Simulation summary

third oxidation transition state of the Ge-Si bond in the SiGe model cluster Ge(OH)F<sub>2</sub>-SiH<sub>3</sub> with aqueous H<sub>2</sub>O<sub>2</sub>, 3 further explicit waters, etchant at 1 mol/L, multistep oxidation; at this point: Si-O forms, Si-O breaks and 2 H transfers
functional: B3LYP-D4/C-PCM
d(Ge–Si) for the bond to the leaving group: 5.474 Å
modulus of the imaginary frequency ω<sub>i</sub>: 350 cm^-1

reaction Co(acac)2* → Co(acac)* + acac* on Si-terminated CoSi2(111) precovered with 16.1 Si per nm², 1.49 nm² cell, acac: acetylacetonate
functional: harmonic transition-state theory on RPBE//rev-vdW-DF2
remark: the barrier may be too high, as the path starts above the reactants' lowest state; the program warned about an electronic state; may be too fast, as any rise to the separated fragments isn't counted
log10 of the reaction probability per gas-surface collision at 300 °C: -15.0

α-quartz SiO2 in P3221, S on O's site next to interstitial O, charge -1, spin 1/2, about C1 symmetry, nucleus: Si with 4 O at 1.59 to 1.64 Å, 2.89 Å from the atom with the most spin
functional: r²SCAN on HSE06 geometries
remark: this charge is never the stable one; the isotropic part lacks core polarization
²⁹Si Fermi contact term: 12.6 MHz
silicon-29 dipolar hyperfine coupling constant (A∥ − A<sub>iso</sub>)/2: -0.32 MHz

IrCl(CO)<sub>3</sub> adsorbed on an IrSi(011) slab (axes b < a < c), Si-terminated and precovered with 7.6 Si per nm², 1.57 nm² cell
functional: r²SCAN+rVV10//rev-vdW-DF2
remark: the same calculation in rev-vdW-DF2 missed its lab check on clean surfaces; an adsorbed state may be short-lived; it may split as it lands
adsorption energy, with more negative values meaning stronger binding: -3.39 eV
shift in adsorption energy vs. the clean surface (positive if weaker): 0.05 eV

gas-phase protolysis SiH(N(CH3)2)(OH)2 + H2O → Si(N(CH3)2)(OH)3 + H2
functional: CCSD(T)//ωB97X-D3(BJ)
enthalpy change from reactants to products at 298 K: -108.5 kJ mol⁻¹

lattice diffusion of S in Rh
functional: PBEsol
remark: the same calculation in r2SCAN missed its lab check
activation energy of diffusion, E<sub>a</sub>, with any defect formation energy included: 2.51 eV

diamond cubic Si in Fd-3m, S on Si's site, charge +1, spin 1/2, about Td symmetry, nucleus: Si with 4 Si at 2.35 to 2.37 Å, 3.77 Å from the atom with the most spin, mean of 12 alike
functional: r²SCAN on HSE06 geometries
remark: the isotropic part lacks core polarization
²⁹Si Fermi contact term: -10.3 MHz
silicon-29 dipolar hyperfine coupling constant (A∥ − A<sub>iso</sub>)/2: -0.65 MHz

single Pt-for-Al substitution in the terminating Al plane of NiAl(100)
functional: rev-vdW-DF2
remark: this method missed its lab check on pure metals
segregation energy relative to the equivalent site 5.7 Å below the surface (negative if this site is favored): -1.47 eV

the reaction CH3OH* → CH3O* + H* on Ru(0001) precovered with 1.9 (Cp) per nm², 1.59 nm² cell
functional: optB88-vdW//rev-vdW-DF2
remark: the same calculation in rev-vdW-DF2 missed its lab check on clean surfaces' barriers; any barrier to entering the layer is left out
E<sub>a</sub>,app (from the gas-phase reactant): -0.11 eV

adsorbate-free Cu(111), Cl atom (bonded to Al; Cl-Al 2.08 Å) of intact adsorbed Al2Cl6, coverage 1.14 per nm²
functional: PBEsol ΔSCF on r²SCAN+rVV10 geometries
remark: its lab check passed, but had no case like this; partly dissociated, with a bond stretched by over 18%; at best metastable, as a reacted form is lower; the hole is probably overscreened in this small cell; a charge-transfer final state, so the main line may lie higher
BE(Cl 2p3/2) relative to the Fermi edge with single-line experimental calibration: 199.29 eV

Si-O bond-breaking reaction between the SiON model cluster Si(OH)<sub>3</sub>-OSi(NH<sub>2</sub>)<sub>3</sub> and water in aqueous solution, 3 further explicit waters, in pure water, associative path
functional: ωB97M-V/SMD//B3LYP-D4
remark: this method missed its lab check
gas-phase electronic energy component of the Gibbs free energy of activation at 25 °C: 23.8 kJ mol⁻¹
continuum solvation contribution to the Gibbs energy of activation at 25 °C: -7.1 kJ mol⁻¹
contribution of the zero-point energy change to the free energy of activation at 25 °C: 8.2 kJ mol⁻¹
thermal enthalpy component of the free energy barrier at 25 °C: -6.9 kJ mol⁻¹
contribution of the entropy of activation to ΔG‡ at 25 °C (−TΔS‡): 59.1 kJ mol⁻¹

N-for-O substitution in amorphous In-Ga oxide with 1 In to every 5 Ga, at an O site originally bonded to Ga at 1.84 Å, Ga at 1.90 Å, Ga at 1.98 Å
functional: HSE06
remark: a learned potential made the glass; not checked against measurements, and a related check on crystals missed; one site in one model; includes a lasting rearrangement of the glass
energy of the oxygen vacancy filling reaction with half a molecule of N<sub>2</sub> (defect charge +2 unfilled and -1 filled, Fermi level at the conduction band minimum, negative if favoured): 0.10 eV

non-crystalline In-Zn oxide of metal composition In:Zn = 2:1, O atom (of a hydroxyl; neighbours In at 2.21 Å (which has 6 O), In at 2.23 Å (5 O); H at 0.986 Å; 0.99 Å from the defect) at an O vacancy holding two H (charge +2; as one H on metal and a hydroxyl; the missing O was bonded to 4 In; nearest metals In at 1.9 Å, In at 2.0 Å, In at 2.4 Å, In at 2.6 Å and In at 3.3 Å)
functional: LAK on r²SCAN geometries
remark: such values missed their lab check; a learned potential made the glass; includes a lasting rearrangement of the glass
C_Q (e²qQ/h) of ¹⁷O: 5.57 MHz
asymmetry parameter η of the electric field gradient tensor: 0.87

antiferrodistortive strontium titanium oxide, defect pair of Sc replacing Ti and Sc replacing Ti, charge 0, atom: Sc with 6 O at 2.02 to 2.09 Å, part of the defect
functional: PBEsol ΔSCF on r²SCAN geometries
remark: such values missed their lab check, which had only other elements
Sc 2p core-level binding energy shift relative to substitutional Sc on the Ti site in charge state -1: 0.02 eV

amorphous indium gallium zinc oxide with an atomic ratio of In:Ga:Zn = 2:3:1, O atom (bonded to 2 In and 1 Ga; 3.83 Å from the defect) at an O vacancy with one H 2.1 Å away (charge -1; as H on metal; the missing O was bonded to 1 In and 2 Ga; the metals nearest to the vacant site are Ga at 1.6 Å, Ga at 1.6 Å, In at 2.3 Å, Ga at 3.5 Å and Ga at 3.8 Å)
functional: r2SCAN
remark: not checked against measurements; a learned potential made the glass; metals trap two of the electrons, and in HSE06 such forms are almost never as stable as charge +1; without the cell's charged background, about 0.2 eV higher per unit of positive charge; with the core hole its sign may differ
initial-state O 1s core-level shift (CLS) from the mean O binding energy in the defect-free film: -0.01 eV
initial-state oxygen 1s core-electron binding energy minus that of the same atom without the defect: -0.10 eV

pristine (100) face of ZrN, ordered monolayer of the carboxylic acid C5H10O2 (R-COOH → RCOO* + ½ H2, R = butyl), 3.18 molecules per nm², 1 per cell
functional: optB88-vdW on rev-vdW-DF2 geometries
remark: not checked against measurements; noisy by about 0.05 eV
bare-surface work function Φ<sub>0</sub>: 2.70 eV

non-crystalline In-Ga oxide of metal composition In:Ga = 1:2, O atom (of a hydroxyl; neighbours In at 2.13 Å (which has 6 O), In at 2.17 Å (6 O); H at 0.980 Å; 0.98 Å from the defect) at interstitial H (charge +1; as a hydroxyl; nearest metals Ga at 2.4 Å, In at 2.5 Å, Ga at 2.6 Å, In at 2.7 Å and Ga at 2.8 Å), 1 eV broadening, energy scale calibrated to ZnO's measured peak
functional: r²SCAN with half a core hole
remark: such values missed their lab check; a learned potential made the glass
O K-edge XANES onset energy at σ = 0.25 Mb: 532.96 eV
absorption-weighted mean photon energy ⟨E⟩ at the O K edge from 528 to 548 eV: 539.78 eV
O K-edge absorption peak energy (single peak): 539.5 eV

the gas-phase oxidative addition Rh(hfac)(CO)2 + HI → RhH(hfac)I(CO)2, hfac: hexafluoroacetylacetonate
functional: ωB97X-D3(BJ)
ΔS‡(298 K, 1 bar) relative to separated reactants on the singlet surface: -152.7 J/(mol K)
ZPE contribution to ΔH‡ relative to the separated reactants on the singlet surface: 2.1 kJ mol⁻¹

aqueous acid attack by H<sub>3</sub>O⁺ on cluster-modeled SiGe (Si(GeH<sub>3</sub>)<sub>3</sub>-OH) with hydrolytic Si-O bond rupture, 3 further explicit waters, etchant at 1 mol/L, associative path
functional: B3LYP-D4/C-PCM
remark: this method missed its lab check; probably too high, as the hydronium must stay beside the bond
increase in Gibbs energy at 25 °C across the pair of points setting the barrier in ωB97M-V: 71.1 kJ mol⁻¹

a free-standing (101) film of 6 cation layers cut from tetragonal (P42/nmc) Hf0.5Zr0.5O2, indexed on a 3.6 × 3.6 × 5.2 Å cell, Hf and Zr in alternate planes, with 2 H2O taken up on each face, doped with 1 La for Hf and 1 interstitial H per 45 Å² cell, dopants in the second cation layer at the face with the higher vacuum level before doping
functional: r²SCAN+rVV10
remark: not checked against measurements
effective coordination number averaged over La sites: 7.7
avg. bond length (La): 2.441 Å
mean La Bader charge: 2.17 e
nearest La–H separation: 3.36 Å
change in bond vectors far from the dopant atoms (mean): 0.02 Å

boron ingress at the (110) face of tungsten, 1.8 B atoms/nm², from its most stable site up to 2.15 Å deep to that 2.15 to 4.3 Å deep
functional: RPBE on rescaled rev-vdW-DF2 geometries
remark: not checked against measurements
E<sub>a</sub> (overall, without ZPE): 2.57 eV

Ni(tmeda)Cl<sub>2</sub> + Cl → Ni(CH<sub>3</sub>N(CH<sub>2</sub>)CH<sub>2</sub>CH<sub>2</sub>N(CH<sub>3</sub>)CH<sub>3</sub>)Cl<sub>2</sub> + HCl in the gas phase, tmeda: tetramethylethylenediamine
functional: transition-state theory with Eckart tunneling on PBE0-D3(BJ)//ωB97X-D3(BJ)
remark: not checked against measurements; spin-contaminated; part of the path wasn't followed, so the barrier may be higher; a lower saddle may exist
log10 rate constant (cm3 molecule-1 s-1, 100 °C, high-P limit): -19.2
log10 rate constant (cm3 molecule-1 s-1, 200 °C, high-P limit): -17.9
log10 rate constant (cm3 molecule-1 s-1, 300 °C, high-P limit): -17.0
log10 rate constant (cm3 molecule-1 s-1, 400 °C, high-P limit): -16.4

Y-doped InGaZnO<sub>4</sub> (R3m, 11.1% of Ga sites substituted, 1.4×10²¹ cm⁻³), crystal with Ga and Zn in separate layers, periodic array of neutral dopants, at the undoped r2SCAN lattice, no spin-orbit coupling
functional: TASK on r²SCAN geometries
remark: not checked against measurements
host-band free-carrier count per dopant: 0.00

amorphous In-Zn oxide (In:Zn = 1:2), O atom (bonded to 2 In and 2 Zn; 3.27 Å from the defect) at an O vacancy (charge +2; the missing O was bonded to 1 In and 3 Zn; nearest metals Zn at 2.0 Å, Zn at 2.1 Å, Zn at 2.5 Å, In at 2.8 Å and In at 2.9 Å)
functional: LAK on r²SCAN geometries
remark: such values missed their lab check; a learned potential made the glass; includes a lasting rearrangement of the glass
C_Q (e²qQ/h) of ¹⁷O: -1.70 MHz